DFT (r2SCAN) run on orthorhombic KCuPaS₃ [Cmcm, No. 63] finished: band centre from the valence band top (filled shells, Pa 5f) = -1.26 eV, electrons per atom (filled shells, S 3p) = 4.7, band centre from the valence band top (filled shells, S 3p) = -3.99 eV
DFT (r2SCAN) run on monoclinic AgAsS₂ [Cc, No. 9] finished: band centre from the valence band top (filled shells, S 3p) = -3.36 eV
r2SCAN+rVV10 run on monoclinic Cs₆GaBi₃ [P2₁/m, No. 11] finished: band centre from the valence band top (filled shells, Bi 6s) = -9.73 eV, electrons per atom (filled shells, Bi 6p) = 4.3, band centre from the valence band top (filled shells, Bi 6p) = -0.87 eV
r2SCAN+rVV10 run on orthorhombic KAlSb₄ [Pnma, No. 62] finished: band centre from the valence band top (filled shells, Sb 5p) = -2.53 eV